Task: estimate the r2SCAN+rVV10 result for a single Mg adatom on bare NiSi(010), in the setting Pnma, whose b is the shortest axis (remark: probably depends on the cell's size; the thin slab distorts; the surface is metastable, as it has a lower form).
Answer: nearest-neighbor Ni distance at the lowest-energy site 2.54 angstrom, adsorption height at the most stable site, measured from the clean surface's topmost atom 1.24 angstrom, Bader charge at the preferred adsorption site 1.44 e and abs(μ_spin) on the adatom (Hirshfeld, lowest site) 0.00 μB

Q: What does r2SCAN+rVV10 give for a lone Sb ad-atom directly on NiAl(110), with no layer in between?
A: The nearest-neighbor Ni distance at the lowest-energy site is 2.54 angstrom, the adsorption height at the most stable site, measured from the clean surface's topmost atom is 1.92 angstrom, the Bader charge at the preferred adsorption site is -0.44 e and the abs(μ_spin) on the adatom (Hirshfeld, lowest site) is 0.00 μB.

Q: What does RPBE give for a single Ta adatom at a close-packed step on the Ni(100) surface (remark: the adatom is metastable, as it's lower once it enters or rearranges the surface)?
A: The distance to the nearest Ni atom at the step's foot is 2.36 angstrom, the AIM atomic charge at the step's foot is 0.93 e and the absolute Hirshfeld spin moment at the foot of the step is 0.28 μB.